First-principles data

When the point defect Hf_Sc in BiO₆Ru₂Sc (R3) (substitution level 1/4) is calculated with HSE12 (remark: doubtful: the average over energy may be far from the value at the Fermi level itself, and can even change the other way), the D(E) averaged from about 0.4 eV below to about 0.4 eV above EF is 0.253 states/eV per atom.
We ran r2SCAN+D3(BJ)-ATM on the point defect N_S in AgS₄Zr₂ (Fd3̄m) (substitution level 1/32) and found that its D(E) averaged from about 0.4 eV below to about 0.4 eV above EF is 0.366 states/eV per atom.
We ran DFT-r2SCAN on the point defect I_Te in a sheet of Ga₂S₂Te (substitution level 1/12) and found that its D(E) averaged from about 0.4 eV below to about 0.4 eV above EF is 0.227 states/eV per atom.
We ran r2SCAN+SOC on Fe substituting for Bi in Y3Bi2S (P-3m1) (1 in 8) and found that its D(E) averaged from about 0.4 eV below to about 0.4 eV above EF is 0.412 states/eV per atom.
We ran mBEEF on ordered PdNiGe₀.₅Si₀.₅ (P4mm) and found that its D(E) averaged from about 0.4 eV below to about 0.4 eV above EF is 0.197 states/eV per atom.
When the neutral point defect V_Co (next to 11 Co and 1 Ti) in Co₈Ti (I4/mmm) (27-atom host supercell) is calculated with DFT-r2SCAN (remark: doubtful), the D(E) averaged from about 0.4 eV below to about 0.4 eV above EF is 0.772 states/eV per atom, the spin polarization around the Fermi energy is -62.47 %, the net spin magnetic moment per cell is 35.87 μB and the largest atomic spin magnetic moment is 1.862 μB.
We ran HISS on the neutral point defect V_La (site 4 of 5) in In₃La₁₂Mg (P4/mmm) (32-atom host supercell) and found that its D(E) averaged from about 0.4 eV below to about 0.4 eV above EF is 1.021 states/eV per atom.
We ran optB88-vdW on the point defect Zr_Hf in Hf₂Mg₂Pt₃ (R3̄m) (substitution level 1/8) and found that its D(E) averaged from about 0.4 eV below to about 0.4 eV above EF is 0.460 states/eV per atom.
We ran r2SCAN-L on Bi substituting for Si in Nb5Si3 (P63/mcm) (16.7% Bi) (remark: doubtful: the average over energy may be far from the value at the Fermi level itself, and can even change the other way) and found that its D(E) averaged from about 0.4 eV below to about 0.4 eV above EF is 0.578 states/eV per atom.
When the neutral point defect Ag_In in AgAuCaIn (F4̄3m) (32-atom host supercell) is calculated with DFT-r2SCAN, the D(E) averaged from about 0.4 eV below to about 0.4 eV above EF is 0.361 states/eV per atom.
When the point defect Cd_Ga (12-fold site) in Cu₄Ga₆Y (P6̄m2) (substitution level 1/18) is calculated with DFT-r2SCAN, the D(E) averaged from about 0.4 eV below to about 0.4 eV above EF is 0.291 states/eV per atom.
When Ag15HgAl8 (C2/m) is calculated with DFT-r2SCAN, the D(E) averaged from about 0.4 eV below to about 0.4 eV above EF is 0.242 states/eV per atom.